With HSE06 ΔSCF on r2SCAN+rVV10 geometries, we obtain for a C atom (bonded to H, 2 C and Mn; C-C 1.41 to 1.43 Å, C-Mn 2.14 Å; one of 2 alike) of gaseous tricarbonyl(methylcyclopentadienyl)manganese (Mn(MeCp)(CO)3) (in the isolated-molecule limit) (remark: its lab check passed, but lacked some of these elements) a C 1s binding energy (referenced to the vacuum level, calibrated to one measured line) of 290.96 eV and a C 1s binding energy shift relative to C bonded to 4 H in gas-phase CH₄ of 0.12 eV.
Calculations on the gas-phase dissociation Si(O)HMe⁺ → SiHMe + O⁺ with ωB97M-V//ωB97X-D3(BJ) (remark: not checked against measurements; the ion is at best metastable) yield a dissociation energy D_0 of 10.32 eV.
Calculations on the dissociation of adsorbed CoF₂ into adsorbed CoF and F on the Co/Si-terminated CoSi(100) surface with optB88-vdW//rev-vdW-DF2 (remark: the same calculation in rev-vdW-DF2 missed its lab check; no saddle, as the path falls straight to the products) yield a peak energy of the proposed reaction pathway with respect to the adsorbed reactant of 0.00 eV.
Calculations on an H atom (no metal; nearest O at 2.08 and 2.45 Å; H at 0.760 Å) at an O vacancy holding two H (charge +1; as H2; the missing O was bonded to 1 In and 2 Ga; nearest metals Ga at 1.8 Å, In at 2.1 Å, Ga at 3.0 Å, Ga at 3.0 Å and Ga at 3.2 Å) in non-crystalline In-Ga oxide of metal composition In:Ga = 1:1 with r²SCAN (remark: a learned potential made the glass; it may ionize in a larger cell; this form is never the stable one in HSE06) yield a spin-up minus spin-down s-electron count in the atomic PAW sphere of 0.018 electrons.